Computed values

Crystal	Space group	Theory	ωLO,max [cm^-1]
SnZnBaF6	No. 143	r2SCAN meta-GGA	471